Computed values

Within DFT (PBE), CrB-type GaNd is found to have a density of 6.70 g/cm^3, an energy above the convex hull of competing phases of -30 meV/atom and a density of states at the Fermi energy of 0.99 per eV per atom. Within r²SCAN+rVV10, AgBiTe2 (space group Fd-3m) is found to have a density of 8.18 g/cm^3, an energy above the convex hull of competing phases of 13 meV/atom and a cohesive energy of the solid of 2.87 eV/atom. Measurements on AgBiTe2 (phase not stated) find a density of 8.14 g/cm³ (X-ray density). intermetallic LiIn2 (space group P6_3/mmc, hexagonal) was studied in r2SCAN meta-GGA, where its density equals 5.43 g/cm^3, its energy above the convex hull of competing phases equals 30 meV/atom, its cohesive energy of the solid equals 2.35 eV/atom and its density of states at the Fermi energy equals 0.35 per eV per atom. CuPSiZr (space group P4/nmm, tetragonal) was studied in r2SCAN meta-GGA, where its density equals 5.83 g/cm^3, its energy above the convex hull of competing phases equals 14 meV/atom, its cohesive energy of the solid equals 5.20 eV/atom and its density of states at the Fermi energy equals 0.14 per eV per atom. Within r2SCAN meta-GGA, Al3PSe3 (space group Cc, monoclinic) is found to have a density of 3.52 g/cm^3, an energy above the convex hull of competing phases of 14 meV/atom and a cohesive energy of the solid of 4.02 eV/atom. the calcium nickel rhodium phosphide CaNiRhP2 (space group I4/mmm, tetragonal) was studied in r2SCAN meta-GGA, where its density equals 5.82 g/cm^3, its energy above the convex hull of competing phases equals 49 meV/atom, its cohesive energy of the solid equals 4.75 eV/atom and its density of states at the Fermi energy equals 0.25 per eV per atom. Within r2SCAN meta-GGA, the scandium manganese iron arsenide Sc3Mn3Fe10As8 (space group P4mm, tetragonal) is found to have a density of 6.70 g/cm^3, an energy above the convex hull of competing phases of 104 meV/atom, a cohesive energy of the solid of 4.24 eV/atom and a density of states at the Fermi energy of 0.49 per eV per atom. Within r²SCAN+rVV10, InLiSeTe (space group I2_12_12_1, orthorhombic) is found to have a density of 4.69 g/cm^3, an energy above the convex hull of competing phases of 10 meV/atom and a cohesive energy of the solid of 3.25 eV/atom. K2Ag4Cr3O12 (space group P1) was studied in r²SCAN+U, where its density equals 4.29 g/cm^3 and its energy above the convex hull of competing phases equals 26 meV/atom. SrLaCrTcO6 (space group R3) was studied in r2SCAN meta-GGA, where its density equals 6.52 g/cm^3 and its cohesive energy of the solid equals 6.05 eV/atom. Within r2SCAN meta-GGA, intermetallic BaAu4Ga4 (space group I4/m, tetragonal) (no spin) is found to have a density of 10.35 g/cm^3, a cohesive energy of the solid of 3.48 eV/atom and a density of states at the Fermi energy of 0.184 per eV per atom. F6Li2Si (space group R3, rhombohedral) was studied in r2SCAN meta-GGA, where its density equals 2.89 g/cm^3, its energy above the convex hull of competing phases equals 32 meV/atom and its cohesive energy of the solid equals 4.81 eV/atom. When F6Li2Si (hexagonal, P321) is measured, the density is 2.8 g/cm³. the silver titanium chloride AgTiCl6 (space group P-1, triclinic) was studied in r²SCAN+U+rVV10, where its density equals 3.13 g/cm^3, its energy above the convex hull of competing phases equals 22 meV/atom and its density of states at the Fermi energy equals 0.09 per eV per atom. fluorite-type NiSi2 was studied in r2SCAN meta-GGA, where its density equals 4.89 g/cm^3, its cohesive energy of the solid equals 5.01 eV/atom and its density of states at the Fermi energy equals 0.268 per eV per atom. Experiment gives NiSi2 (Fm-3m) a density of 4.83 g/cm³. Within DFT (PBE), the potassium palladium arsenide K2PdAs2 (space group Cmcm, orthorhombic) is found to have a density of 3.80 g/cm^3 and a cohesive energy of the solid of 2.80 eV/atom. Within DFT (PBE), Cs2LuCl5 (space group Fddd) is found to have a density of 2.93 g/cm^3, an energy above the convex hull of competing phases of 48 meV/atom and a cohesive energy of the solid of 3.77 eV/atom. Within PBE+U, the barium manganese oxide BaMn3O4 (space group Pmn2_1, orthorhombic) is found to have a density of 4.69 g/cm^3. intermetallic SrNiAl4 (space group Cmcm, orthorhombic) was studied in r2SCAN meta-GGA, where its density equals 3.78 g/cm^3, its cohesive energy of the solid equals 3.83 eV/atom and its density of states at the Fermi energy equals 0.315 per eV per atom. Within DFT (PBE), Cs2CuF5 (space group I4/mmm) is found to have a density of 3.91 g/cm^3, an energy above the convex hull of competing phases of -49 meV/atom and a cohesive energy of the solid of 3.51 eV/atom. NaTiCl5 (space group P1) was studied in r2SCAN meta-GGA, where its density equals 1.91 g/cm^3, its energy above the convex hull of competing phases equals 29 meV/atom and its cohesive energy of the solid equals 3.64 eV/atom. Within r2SCAN meta-GGA, intermetallic RbCaBi (space group Pnma, orthorhombic) is found to have a density of 4.64 g/cm^3, an energy above the convex hull of competing phases of 32 meV/atom and a cohesive energy of the solid of 2.56 eV/atom. the potassium iridium selenide KIrSe2 (space group R-3m, rhombohedral) was studied in DFT (PBE), where its density equals 6.89 g/cm^3, its energy above the convex hull of competing phases equals -19 meV/atom and its cohesive energy of the solid equals 3.98 eV/atom. Within r²SCAN+rVV10, CF2Gd2 (space group P-3m1, trigonal) is found to have a density of 7.93 g/cm^3, an energy above the convex hull of competing phases of -74 meV/atom and a cohesive energy of the solid of 6.24 eV/atom. Lu2CI2 (space group Ibam) was studied in r²SCAN+rVV10, where its density equals 6.76 g/cm^3, its energy above the convex hull of competing phases equals 227 meV/atom and its cohesive energy of the solid equals 4.90 eV/atom.